Simulation summary

Task: estimate the TM result for TaMoRu3Co3 (P4mm).
Answer: DOS within ~0.2 eV of EF 0.820 states/eV per atom

Task: estimate the r2SCAN result for Hf2GaC (R-3m) (+0.75% uniaxial strain along [11-20]).
Answer: DOS within ~0.2 eV of EF 0.260 states/eV per atom, Fermi-surface average of vF 6.921 10⁵ m/s, E_strained − E_unstrained 0.737 meV/atom and uniaxial stress σ (positive in tension) 1.971 GPa

Task: estimate the r²SCAN+SOC result for Zr2CTe (P63/mmc) (using the Zr2BTe cell parameters).
Answer: DOS within ~0.2 eV of EF 0.261 states/eV per atom

Task: estimate the PBEsol result for Au3AgCu2 (P4/mmm).
Answer: DOS within ~0.2 eV of EF 0.271 states/eV per atom

Task: estimate the r²SCAN+rVV10 result for Zr2PdN (R3m).
Answer: DOS within ~0.2 eV of EF 0.669 states/eV per atom and Fermi-surface average of vF 2.863 10⁵ m/s

Task: estimate the HSE06 result for InAl4N3As2 (I-4m2).
Answer: DOS within ~0.2 eV of EF 0.041 states/eV per atom, G_Hill 58.13 GPa, isotropic Young's modulus in the Voigt–Reuss–Hill (VRH) scheme 151.6 GPa, c11 226.8 GPa, c12 89.12 GPa and c13 96.87 GPa

Task: estimate the LDA result for B2 CoGa (Pm-3m) (+1% biaxial strain in the (111) plane).
Answer: DOS within ~0.2 eV of EF 0.699 states/eV per atom, Fermi-surface average of vF 2.734 10⁵ m/s, E_strained − E_unstrained 2.882 meV/atom and avg. in-plane stress (+ = tension) 4.244 GPa

Q: What does PBEsol give for Mo2NiSi2 (P4/mbm)?
A: The DOS within ~0.2 eV of EF is 0.616 states/eV per atom, the G_Hill is 96.72 GPa, the isotropic Young's modulus in the Voigt–Reuss–Hill (VRH) scheme is 255.3 GPa, the c11 is 342.6 GPa, the c12 is 150.5 GPa and the c13 is 210.6 GPa.

Task: estimate the v2-sregTM result for AgGeSeS2 (C2/m) (+3% biaxial strain in the (001) plane).
Answer: DOS within ~0.2 eV of EF 0.631 states/eV per atom

Task: estimate the PBEsol result for phi-AgIn2 (I4/mcm) (at 1 GPa).
Answer: DOS within ~0.2 eV of EF 0.387 states/eV per atom

Q: What does HSE06 give for V4Nb3 (I4/mmm)?
A: The DOS within ~0.2 eV of EF is 1.184 states/eV per atom.

Q: What does optB88-vdW give for V4AlC2P (P-6m2)?
A: The DOS within ~0.2 eV of EF is 0.504 states/eV per atom.